{"compound": "reaction NiCp(NO)* → Ni(cyclo[CCHCHCHCH])(NO)* + H* on Al/Ni-terminated NiAl(110) precovered with 6.4 CH3 per nm²", "system": "A = 0.94 nm²", "method": "optB88-vdW//rev-vdW-DF2", "remark": "the same calculation in rev-vdW-DF2 missed its lab check on clean surfaces' barriers; the layer rearranges into a higher form than its reference, and a lower one may exist", "E_a from the adsorbed reactant [eV]": 2.47, "TS energy vs. gas-phase reactant [eV]": 0.57, "ΔE_a,app (covered − clean), with gas-phase reference states [eV]": 1.14}
{"compound": "V_O + 2H defect close to the β-Ga2O3(-201)/amorphous SiO2 interface", "system": "site 1.0 Å deep in the β-Ga2O3 layer from interface 1", "method": "r2SCAN", "remark": "one site in one model; a metastable level in HSE06; the passivant doesn't stay bonded at the defect; includes a wider rearrangement of the stack; its depth differs with its charge; the same calculation in HSE06 missed its lab check", "Fermi-level position of the +3/+2 charge-state crossover above the β-Ga2O3 VBM [eV]": 0.19}
{"compound": "amorphous phase of Ta2O5", "system": "reaction Ta-O + HCl → Ta-Cl + H-O of one molecule with one Ta-O bond, reaction product for a single bond of length 2.01 Å selected for low TS energy, target Ta bound to 5 O, departing O bound to 3 Ta at 100° and 141° from the bond", "method": "r2SCAN+rVV10", "remark": "a learned potential made the glass; the attacked bond doesn't fully break", "r(Ta_attacked–O_leaving) [angstrom]": 2.24, "r(Ta_attacked–Cl_molecule) [angstrom]": 2.47, "separation of the migrating hydrogen from the molecule-derived chlorine [angstrom]": 1.90, "O(leaving)–H(transferred) distance [angstrom]": 1.00}
{"compound": "a-InZnO (In:Zn = 1:1)", "system": "Zn atom (neighbours O at 1.87, 1.95 and 2.12 Å; H at 1.71 Å; nearest metal In at 2.88 Å; 1.71 Å from the defect) at an O vacancy holding one H (charge +1; as H on metal; the missing O was bonded to 2 In and 2 Zn; nearest metals Zn at 1.9 Å, In at 2.1 Å, In at 2.2 Å, Zn at 2.3 Å and Zn at 3.0 Å)", "method": "r2SCAN", "remark": "not checked against measurements; a learned potential made the glass; without the cell's charged background, about 0.2 eV higher per unit of positive charge; with the core hole its sign may differ", "Zn 1s XPS binding energy shift (initial-state approximation) referenced to the mean of all Zn sites in the defect-free film [eV]": 0.81, "initial-state zinc 1s core-electron binding energy minus that of the same atom without the defect [eV]": 0.67}
{"compound": "AlN", "system": "V_N–Ca_Al center, charge -2, atom: N with 3 Al at 1.82 to 1.84 Å and 1 Ca at 2.23 Å, 2.2 Å from the defect", "method": "r2SCAN", "remark": "the vacancy's electrons may be shared out unevenly", "ground-state Bader charge of N [e]": -2.32, "Bader charge difference Δq of N (defective minus pristine crystal) [e]": 0.08}
{"compound": "the reaction SiF4* → SiF3* + F* on Ru/Si-terminated CsCl-type RuSi(110) precovered with 3.1 Cl per nm²", "system": "0.97 nm² cell", "method": "harmonic transition-state theory on rev-vdW-DF2", "remark": "this method missed its lab check on clean surfaces' barriers; DFT didn't follow the whole path", "log10(k_f/s⁻¹) at 200 °C": 3.2, "log10(k_f/s⁻¹) at 300 °C": 4.7, "log10(k_f/s⁻¹) at 400 °C": 5.8, "log10 k_b (s⁻¹ per site, unit coverages) at 300 °C": 1.7, "decadic logarithm of the reactive sticking coefficient at 300 °C in the absence of blocking by the layer": -8.2}
{"compound": "Ag", "space_group": "Fm-3m", "system": "C trapped at a vacancy", "method": "r2SCAN+rVV10 on rescaled r2SCAN geometries", "remark": "not checked against measurements; a site further from the vacancy may bind it more", "common logarithm of the vacancy content per matrix atom that puts half of the C in C–vacancy complexes at 100 °C": -1.5, "common logarithm of the vacancy content per matrix atom that puts half of the C in C–vacancy complexes at 400 °C": -1.2, "common logarithm of the vacancy content per matrix atom that puts half of the C in C–vacancy complexes at 800 °C": -1.1}
{"compound": "an O vacancy near the interface of amorphous HfO2 on monolayer MoS2", "system": "1.6 Å into the amorphous HfO2 from interface 2, total charge 0, reaction: the O vacancy + H2 → 2 H on its cations", "method": "r2SCAN+rVV10", "remark": "one path at one site in one model; the reactants have a lower arrangement; a lower spin state wasn't relaxed; only H's modes are counted; not checked against measurements", "ΔZPE of the forward barrier for H [eV]": -0.144, "ZPE correction to E_a,fwd with D in place of H [eV]": -0.102, "ΔZPE of the reverse barrier with hydrogen [eV]": -0.073, "zero-point energy correction to the reverse barrier for deuterium [eV]": -0.052, "reaction-energy shift from zero-point motion for ¹H [eV]": -0.071, "zero-point energy contribution to ΔE of reaction, with deuterium [eV]": -0.050}
{"compound": "the aqueous cleavage of the Si-Si bond of Si(OH)3-Si(SiH3)2GeH3 (a cluster model of SiGe) by water", "system": "3 further explicit waters, in pure water, associative path", "method": "ωB97M-V/C-PCM//B3LYP-D4", "remark": "this method missed its lab check; the change with temperature is unreliable", "log10 k (Eyring, per bond, k in s⁻¹, 80 °C, pure water)": -2.4, "log10 k (Eyring, per bond, k in s⁻¹, 160 °C, pure water)": -1.1}
{"compound": "amorphous multicomponent oxide with In, Ga and Zn cations in a mole ratio of 1:1:2", "system": "O atom (bonded to 1 In and 3 Zn; 3.36 Å from the defect) at interstitial H (charge +1; as a hydroxyl; nearest metals Zn at 2.4 Å, Zn at 2.4 Å, Zn at 2.5 Å, In at 2.7 Å and Zn at 2.8 Å)", "method": "LAK on r2SCAN geometries", "remark": "such values missed their lab check; a learned potential made the glass; includes a lasting rearrangement of the glass", "nuclear quadrupole coupling constant C_Q of ¹⁷O [MHz]": -1.98}
{"compound": "supported Cu_6 cluster on θ-TaN(0001) terminated by a complete NH layer at the next N positions", "system": "most stable structure located, not reacted with the substrate", "method": "PBEsol", "remark": "the same calculation in r2SCAN+rVV10 missed its lab check; rests on an intact structure that is metastable against reacting with the surface; an idealized termination", "splitting energy into 4-atom + 2-atom adsorbed clusters [eV]": 1.47}
{"compound": "rutile GeO2", "space_group": "P42/mnm", "system": "W on Ge's site, charge +1, spin 1/2, about D2h symmetry, nucleus: O with 2 Ge at 1.89 to 1.94 Å and 1 W at 1.94 Å, 1.94 Å from the atom with the most spin, mean of 4 alike", "method": "r2SCAN on HSE06 geometries", "C_Q(¹⁷O) [MHz]": 3.91, "atomic spin population (Voronoi partitioning) [electrons]": 0.032}
{"compound": "an NbOI2-type monolayer of HfOF2", "system": "relaxed from a polar start", "method": "PBEsol with spin-orbit coupling", "remark": "not checked against measurements; it has no polar well", "Γ-point valence band edge referenced to the upper vacuum level [eV]": -6.716, "CBM at Γ vs. vacuum (top surface) [eV]": -3.154}
{"compound": "Ge(100) 2×1 with both atoms of every dimer bearing one H", "system": "etch step (*Ge)GeBr3 + Br(g) → *Ge• + GeBr4(g) (Br• breaking the last Ge-Ge back bond; once the site has reacted with 2 HBr), cell area 1.28 nm²", "method": "r2SCAN+rVV10", "remark": "this method missed its lab check on barriers; a barrierless path may exist; its electronic state is in doubt; semilocal DFT tends to lower or remove radicals' barriers; without the halogen atom's spin-orbit coupling", "energy of the transition state relative to the isolated reactants [eV]": -0.60}
{"compound": "the aqueous cleavage of the Si-H bond of Si(SiH3)3-H (a cluster model of silicon) by water", "system": "6 further explicit waters, in pure water, direct path with no adduct", "method": "ωB97M-V/SMD//B3LYP-D4", "remark": "this method missed its lab check; the change with temperature is unreliable", "Gibbs free energy barrier at 80 °C (largest rise from the reactants or any preceding minimum) [kJ/mol]": 151.2, "log10 k (Eyring, per bond, k in s⁻¹, 80 °C, pure water)": -9.5, "Gibbs free energy barrier at 160 °C (largest rise from the reactants or any preceding minimum) [kJ/mol]": 165.3, "log10 k (Eyring, per bond, k in s⁻¹, 160 °C, pure water)": -7.0}
{"compound": "a single Cr adatom on W(100)", "method": "transition-state theory on RPBE with r2SCAN+rVV10's prefactor", "remark": "the same calculation in r2SCAN+rVV10 missed its lab check on barriers; functionals disagree on its spin; the prefactor is assumed, and may be tenfold off", "rate per path of the adatom exchange mechanism with a surface-layer atom at 25 °C [s⁻¹]": 2e-17, "rate per path of the adatom exchange mechanism with a surface-layer atom at 100 °C [s⁻¹]": 1.6e-11, "rate per path of the adatom exchange mechanism with a surface-layer atom at 250 °C [s⁻¹]": 8.7e-05, "rate per path of the adatom exchange mechanism with a surface-layer atom at 400 °C [s⁻¹]": 0.47}
{"compound": "ZnTe (F-43m) with 6.25% of the Te atoms replaced by Sb (1.1×10²¹ cm⁻³)", "system": "regular array of uncharged dopant atoms, r2SCAN+rVV10-optimized cell of the undoped host, spin-orbit effects omitted", "method": "HSE06 on r2SCAN geometries", "remark": "this method missed its lab check; the mass is rough, as the band is strongly mixed", "optical (conductivity) effective mass of holes [m_0]": 0.513, "unscreened plasma energy ħω_p [eV]": 1.73}
{"compound": "WC", "space_group": "P-6m2", "system": "randomly placed F atoms on C sites, 2.9 per 100 lattice sites, or 6% of the C sites, atoms at rest, averaged over directions", "method": "r2SCAN + Kubo-Greenwood on PBEsol geometries", "remark": "over 15% unsure, as the sampled cells differ; the extrapolation to zero broadening is over 20% unsure", "ρ_res [uOhm cm]": 41.9, "specific residual resistivity of the defects ρ_0/c [μΩ cm per % of sites]": 14}
{"compound": "Ta diffusion along the coincidence interface of Ru(0001) with N-terminated TiN(111)", "system": "matched at 16:13 surface cells, rotated by 13.9°, TiN strained by 0.3% and 0.3%", "method": "RPBE", "remark": "the same calculation in r2SCAN missed its lab check; an idealized interface", "substitutional Ta energy relative to the most stable Ta site there [eV]": 0.00, "relative energy of the substitutional Ta–vacancy pair on Ru sites, referenced to the most stable Ta state there [eV]": 0.76}
{"compound": "Si40O40N18C10H14 model of amorphous SiOCN with 11 at.% hydrogen", "system": "reaction Si-N + CH3OH → Si-OCH3 + H-N of one molecule with one Si-N bond, for a single 1.72 Å bond selected for its low transition-state energy, attacked Si coordinated by 1 O and 3 N, leaving N by 1 H and 2 Si at 116° and 116° to that bond", "method": "r2SCAN on r2SCAN+rVV10 geometries", "remark": "barely checked against measurements; the glass is a bond-switching model; probably about 0.2 eV too low, to judge by coupled cluster on molecules; the attacked bond doesn't fully break", "transition state energy E_TS (referenced to the free gas and pristine glass) [eV]": 0.43, "E_act with respect to the molecule's most favorable state next to the bond [eV]": 1.05}
{"compound": "N diffusion along the coincidence interface of Ru(0001) with Ti(0001)", "system": "16:13 coincidence cell, rotation angle 13.9°, Ti strained by 2.2% and 2.2%", "method": "RPBE", "remark": "the same calculation in r2SCAN missed its lab check; an idealized interface; the defect probably lies lower away from the interface", "relative stability of the N interstitial (energy above the lowest-energy N state there) [eV]": 0.00}
{"compound": "Au", "space_group": "Fm-3m", "system": "vacancy-mediated lanthanum diffusion, Au-site substitutional–vacancy pair, vacancy also on the Au site", "method": "r2SCAN", "remark": "this method missed its lab check on differences between solutes", "diffusion activation energy at the equilibrium vacancy concentration [eV]": 0.41, "activation energy of diffusion at a fixed vacancy concentration [eV]": -0.02}
{"compound": "IrSi", "space_group": "Pnma", "system": "MnP-type, b < a < c, uniaxial tension along [100], all other stress components relaxed", "method": "r2SCAN", "lateral strain ε_lat normal to the plane containing the load axis and [010] at 1% longitudinal tensile strain [%]": 0.0, "lateral strain ε_lat normal to the plane containing the load axis and [010] at 2.5% longitudinal tensile strain [%]": -0.2, "lateral strain ε_lat normal to the plane containing the load axis and [010] at 3.8% longitudinal tensile strain [%]": -0.3, "lateral strain ε_lat normal to the plane containing the load axis and [010] at 4.4% longitudinal tensile strain [%]": -0.4, "lateral strain ε_lat normal to the plane containing the load axis and [010] at 5% longitudinal tensile strain [%]": -0.4, "lateral strain ε_lat normal to the plane containing the load axis and [010] at 5.6% longitudinal tensile strain [%]": -0.5}
{"compound": "slab model of the orthorhombic Pca21 Hf0.5Zr0.5O2 (111) surface (free-standing, 6 cation layers)", "system": "polar axis c, Hf and Zr in alternate planes, with 1 × (OH⁻ added on the positive face and H⁺ added on the negative face), doped with 2 Gd for Hf and 1 O vacancy per 45 Å² cell, dopants in the outermost cation layer at the polarization's positive face", "method": "r2SCAN+rVV10", "remark": "not checked against measurements; includes a lasting rearrangement of the host", "mean effective co-ordination number of gadolinium": 6.1, "mean gadolinium bond length ⟨d⟩ [angstrom]": 2.320, "average q_Bader(Gd) [e]": 2.13, "minimum Gd–Gd separation [angstrom]": 3.53, "minimum Gd–oxygen vacancy separation [angstrom]": 3.46, "change in bond vectors far from the dopant atoms (mean) [angstrom]": 0.00}